{"formula": "AgLaP2S6 monolayer, CuInP2S6 structure type", "case": "uniform polarization reversal at fixed lattice, starting with the dipole pointing down, s is the path length over all atoms", "xc": "r2SCAN+rVV10", "remark": "not checked against measurements", "height of the mobile cation above the layer's middle at s = 0.27 Å [angstrom]": 0.68, "height of the mobile cation above the layer's middle at s = 0.54 Å [angstrom]": 0.50, "height of the mobile cation above the layer's middle at s = 0.8 Å [angstrom]": 0.33, "height of the mobile cation above the layer's middle at s = 1.05 Å [angstrom]": 0.17, "height of the mobile cation above the layer's middle at s = 1.34 Å [angstrom]": 0.00}